Formula, Symmetry, Case, Method, Remark, Largest spin moment on one atom [μB]
TiVCoAl(110), F4̄3m, 6.3 Å thick, DFT-r2SCAN, doubtful, 2.333